Computed values

With r2SCAN, we obtain for MnZrSe3 (space group Fddd) a formation energy from the elements of -1.27 eV atom⁻¹.
With r2SCAN, we obtain for Na5Bi3O10 (space group C2/m, no. 12) a formation energy from the elements of -1.33 eV atom⁻¹.
Calculations on Sc2Ni2In (space group P4/mbm, no. 127) with r2SCAN yield a formation energy from the elements of -0.53 eV atom⁻¹.
Calculations on BaVS3 (space group Cmc21) with r²SCAN+rVV10 yield a formation energy from the elements of -1.69 eV atom⁻¹.